Computed values

NSc2Sn2Ti2 in I4/mmm, No. 139 was studied in r²SCAN, where its Bader volume averaged over Sc sites equals 12.1 Å3, its Bader volume averaged over Ti sites equals 11.3 Å3, its Bader volume averaged over Sn sites equals 35.0 Å3 and its Bader volume averaged over N sites equals 12.4 Å3. AlAu6Ba12 in Im-3, No. 204 was studied in r²SCAN, where its Bader volume averaged over Ba sites equals 37.1 Å3, its Bader volume averaged over Au sites equals 40.4 Å3 and its Bader volume averaged over Al sites equals 68.1 Å3. MnPd9In2 in P4/mmm was studied in r²SCAN, where its Bader volume averaged over Mn sites equals 10.9 Å3, its Bader volume averaged over Pd sites equals 16.3 Å3 and its Bader volume averaged over In sites equals 14.5 Å3. Within r²SCAN, InMg2Y in F-43m, No. 216 is found to have a Bader volume averaged over Y sites of 20.4 Å3, a Bader volume averaged over Mg sites of 14.8 Å3 and a Bader volume averaged over In sites of 45.8 Å3.